Computed values

formula, space group, system, functional, remark, result
cubic TiN, Fm-3m, "Ni dopant on a N site, rich limits set by the pure elements or spontaneous vacancies, ignoring other compounds", PBEsol on r2SCAN geometries, not checked against measurements, "solution energy (Ti-rich, Ni from bulk Ni) 2.61 eV; solution energy (N-rich, Ni from bulk Ni) 5.14 eV"
cubic AlRu, Pm-3m, Si dopant on a Ru site, RPBE on r2SCAN geometries, not checked against measurements, solution energy (against bulk Si and bulk Ru) 0.73 eV
added Au atom in a-W2C, -, "relaxed from the largest voids, mean over sites", r²SCAN, not checked against measurements; a learned potential made the glass; the glass settled further at some sites, solution energy (against bulk Au) 2.20 eV
CuAl2, I4/mcm, "Br trapped at a vacancy of Cu, Br next to 6 Al and 2 Cu, one Al atom moved from its own site to a site of Cu, including the vacancy's formation, Br taken from Br2 gas, removed Cu referred to the pure element", RPBE on rescaled r2SCAN geometries, not checked against measurements, solution energy (without zero-point energy) 2.41 eV; solution energy (with zero-point energy from r2SCAN) 2.43 eV
"interstitial metal atom, Sr, in organosilicate low-k dielectric (SiCOH) with [CH3]/[Si] = 2/3", -, "charge +2, Fermi level at mid-gap, mean over cells' lowest sites", r²SCAN, not checked against measurements; the glass is a bond-switching model, solution energy (against bulk Sr) -1.40 eV; solution energy (against a free Sr atom) -3.23 eV
"B/P co-doped amorphous silica (3 B and 2 P per 14 Si, Si28B6P4O75 supercell)", -, "one H2 molecule, at one cell's lowest site, centred 3.06 Å from the nearest atom of the undisturbed glass, closest contact H to O 2.73 Å", r2SCAN on r2SCAN+rVV10 geometries, not checked against measurements; the glass is a bond-switching model, "solution energy (from the free gas, negative if bound) -0.06 eV"
cubic ScAl3, Pm-3m, Rh dopant on an Al site, r²SCAN, not checked against measurements, solution energy (against bulk Rh and bulk Al) -1.37 eV
extra Li atom in organosilicate low-k glass (SiCOH) with one methyl group bonded to each Si, -, "charge +1, Fermi level at mid-gap, mean over cells' lowest sites", r²SCAN, not checked against measurements; the glass is a bond-switching model, solution energy (against bulk Li) -1.27 eV; solution energy (against a free Li atom) -2.85 eV